| Formula | Symmetry | Functional | Calculated band gap [eV] |
|---|---|---|---|
| GeSi6C | R3m | GGA-PBEsol | 0.00 |